## Ag2AuGaF6 (C2/m), (010) face, 12.8 Å slab
r²SCAN results
VBM depth below vacuum: 6.6 eV

## Hf4SSe6Te (P3m1), I_Se (site 6 of 6), 1 out of 24
SG4 results
remark: doubtful: it includes the strain energy of another functional's geometry
ΔE_sub: 0.5 eV

## CaScB4 (P6/mmm), Lu_Sc, 1 out of 4
r²SCAN results
density of electronic states g(E) within roughly 0.4 eV on either side of the Fermi level: 0.218 states/eV per atom

## SrCa5Ga4P8 (C2)
PBEsol results
average electron effective mass: 0.37 m_0

## TaWC (P-3m1), neutral C vacancy (next to 6 Ta), 48-atom cell
r2SCAN+SOC results
density of electronic states g(E) within roughly 0.4 eV on either side of the Fermi level: 0.399 states/eV per atom

## Ti2W7 (P-3m1), vanadium-on-tungsten substitution (next to 4 Ti and 10 W), 1 out of 28
r²SCAN results
density of electronic states g(E) within roughly 0.4 eV on either side of the Fermi level: 0.723 states/eV per atom

## CuHfP2 (P4/nmm)
HSE06 results
calculated band gap E_g: 0.0 eV

## MgZr3N4 (I4/mmm), (100) face, 6.8 Å slab
HSE06 results
calculated band gap E_g: 0.0 eV